Computed values

crystal; space group; case; theory; remark; result; experimental value
LiMoOCl2F3; C2/m; -; rev-vdW-DF2; -; energy of formation -2.14 eV per atom; -
monoclinic K2Na2InAl3Bi4Sb12; Pm, No. 6; temperature: 300; r2SCAN+rVV10; -; "lattice thermal conductivity in its best direction at 300 K by the Boltzmann equation in r2SCAN 1.71 W/(m K); mean lattice thermal conductivity with one isotope of each element at 300 K by the Boltzmann equation in r2SCAN 0.87 W/(m K); share of the heat-carrying phonons' scattering that is by four-phonon collisions at 300 K by the Boltzmann equation in r2SCAN 14.5 %; free path beyond which half of the heat is carried at 300 K by the Boltzmann equation in r2SCAN 15.5 nm; lattice thermal conductivity along a at 300 K by the Boltzmann equation in r2SCAN 0.44 W/(m K); lattice thermal conductivity along b at 300 K by the Boltzmann equation in r2SCAN 1.71 W/(m K)"; -
rhombohedral titanium tin fluoride TiSnF6; R-3, No. 148; -; DD-r2SCANH with spin-orbit coupling; -; computed band gap 5.35 eV; -
orthorhombic GaSbSe; Pnma, No. 62; carriers: holes; PBEsol, with HSE06's band energies; not converged; "weighted hole mobility, the mobility times the density-of-states mass to the power 3/2 140 cm²/(V s); momentum relaxation time of holes 69 fs"; -
sulvanite-type copper vanadium telluride; -; -; r2SCAN+rVV10; -; "shear modulus 22 GPa; Young's modulus 56 GPa"; -
monoclinic Hf3O2S4; C2/m, No. 12; -; r2SCAN+rVV10; -; "shear modulus 36 GPa; Young's modulus 95 GPa"; -
trigonal titanium tin oxide TiSnO3; P-31c, No. 163; carriers: holes; HSE06 with spin-orbit coupling where it matters, at 300 K; -; density-of-states mass of the holes in HSE06 0.47 mₑ; -
Sc2TcCu; P4/mmm; -; r²SCAN; -; volume 17.0 Å³ per atom; -
trigonal In-Bi compound InBi2; P-3m1, No. 164; -; LDA; -; volume 30.2 Å³ per atom; -
AgIn5; P4/mmm; -; r²SCAN; -; net moment 0.00 μB per atom; -
In4Se2S; Pnnm; temperature: 300, bands: hse06, carriers: electrons, doping: 19; perturbation theory (r2SCAN); -; electronic permittivity, as AMSET was given it 12.3; -
NdGaO3; Pnma; -; HSE06; 4f levels left out; computed band gap 5.59 eV; band gap 3.8 eV (single crystal)
trigonal calcium gold oxide CaAu2O6; P-31m, No. 162; -; r²SCAN; -; "density 7.41 g/cm³; energy above competing phases 260 meV/atom; cohesive energy 3.59 eV/atom"; -
trigonal ZrSnSi2Se6; P-31c, No. 163; -; r2SCAN+rVV10, without spin-orbit coupling, over all directions; -; mean electron mass 2.50 electron masses; -
monoclinic potassium pentaselenide; C2/m, No. 12; -; r2SCAN+rVV10; -; computed Kane energy of the transition across the least direct gap 0.73 eV; -
hexagonal GaSi4As; P63mc, No. 186; -; r2SCAN+rVV10; -; "shear modulus 61 GPa; Young's modulus 149 GPa"; -